DFT results

crystal; symmetry; case; functional; result
ordered Sn0.5Ge0.5SSe; Pm, monoclinic; ε_[001] = +1.6%, uniaxial; B3LYP; calculated bandgap 1.31 eV
NaInS2; I-42d; -; PET-MAD-S 1.6 (machine-learned potential); lowest ω_opt(Γ) (< 0 if imaginary) 84.82 cm⁻¹